DFT results

transition-state theory on rev-vdW-DF2//r2SCAN+rVV10 gives the etch step (*O)3Si(NH2) + HF(g) → (*O)3SiF + NH3(g) (HF replacing NH2) on α-cristobalite SiO2(101) with 4.9 NH2 per nm² (cell area 1.63 nm²) (remark: r2SCAN+rVV10 missed its lab check on barriers; the surface is metastable, as it has a lower form) a base-10 logarithm of the reaction rate in s⁻¹ per unoccupied site, starting from the gaseous reactant at 1 Torr and 250 °C of -0.1, a base-10 logarithm of the reaction rate in s⁻¹ per unoccupied site, starting from the gaseous reactant at 1 Torr and 600 °C of 0.8, a log10 k (k in s⁻¹, reaction from the adsorbed state, 25 °C) of -2.0, a log10 k (k in s⁻¹, reaction from the adsorbed state, 250 °C) of 4.1 and a log10 k (k in s⁻¹, reaction from the adsorbed state, 600 °C) of 7.4. transition-state theory on r2SCAN+rVV10 gives the reaction OH* + H2S → SH* + H2O (surface group's replacement) on hydroxylated rutile-SnO2(110) carrying 4.7 terminal OH nm⁻² and 4.7 bridging OH nm⁻² (1.29 nm² supercell) (remark: not checked against measurements; sensitive to the slab's thickness) a log₁₀ of the rate of crossing the barrier from the gas, per free site, in s⁻¹, at p = 1 Torr and T = 100 °C of -9.9, a log₁₀ of the rate of crossing the barrier from the gas, per free site, in s⁻¹, at p = 1 Torr and T = 200 °C of -7.4, a log₁₀ of the rate of crossing the barrier from the gas, per free site, in s⁻¹, at p = 1 Torr and T = 300 °C of -5.8, a log₁₀ of the rate of crossing the barrier from the gas, per free site, in s⁻¹, at p = 1 Torr and T = 400 °C of -4.6, a log10 of the surface reaction rate constant in s⁻¹, starting from the adsorbed state, at 100 °C of -4.1 and a log10 of the surface reaction rate constant in s⁻¹, starting from the adsorbed state, at 200 °C of -0.8. transition-state theory on RPBE//r2SCAN+rVV10 gives the reaction Fe(CO)5 → Fe(CO)4* + CO (neutral ligand's displacement) on β-Si3N4(0001) with 6.0 NH2 and 6.0 NH per nm² (1.50 nm² cell) (remark: not checked against measurements) a log₁₀ of the rate of crossing the barrier from the gas, per free site, in s⁻¹, at p = 1 Torr and T = 100 °C of -25.6, a log₁₀ of the rate of crossing the barrier from the gas, per free site, in s⁻¹, at p = 1 Torr and T = 200 °C of -19.9, a log₁₀ of the rate of crossing the barrier from the gas, per free site, in s⁻¹, at p = 1 Torr and T = 300 °C of -16.1 and a log₁₀ of the rate of crossing the barrier from the gas, per free site, in s⁻¹, at p = 1 Torr and T = 400 °C of -13.4. transition-state theory on RPBE//r2SCAN+rVV10 predicts that the etch step (*Si)2(*SiH)Si• + COF2(g) → (*Si)2(*SiH)SiF + COF(g) (the dangling bond taking F from COF2) on (2×1) Si(100) with one hydrogen atom chemisorbed on each atom of the surface dimers (cell area 1.18 nm²) (remark: r2SCAN+rVV10 missed its lab check on barriers; semilocal DFT tends to lower or remove radicals' barriers) has a base-10 logarithm of the reaction rate in s⁻¹ per unoccupied site, starting from the gaseous reactant at 1 Torr and 25 °C of -16.9, a base-10 logarithm of the reaction rate in s⁻¹ per unoccupied site, starting from the gaseous reactant at 1 Torr and 250 °C of -8.4 and a base-10 logarithm of the reaction rate in s⁻¹ per unoccupied site, starting from the gaseous reactant at 1 Torr and 600 °C of -3.7.